With transition-state theory on rev-vdW-DF2//r2SCAN+rVV10, we obtain for tetrakis(dimethylamido)hafnium adsorbed on a full inhibitor layer of FC6H4NH2 (bound by FC6H4NH2 + OH* → C6H5NF* + H2O; 3.3 per nm²) on amorphous HfO2 film surface with an areal OH density of 6.7/nm² (1.19 nm² surface unit cell) (remark: not checked against measurements; one patch of a glass that a learned potential made; with estimated vibrations) an activation energy for molecular desorption from the Arrhenius equation at 250 °C of 0.63 eV, a log10(k_des/s⁻¹) for molecular desorption at 150 °C of 11.6 and a log10(k_des/s⁻¹) for molecular desorption at 250 °C of 13.0.